Formula; Case; Theory; Remark; Electron affinity [eV]
ZrSnS4; neutral sulfur on the tin site in a sheet, 36-atom supercell; HSE12s; doubtful; 5.26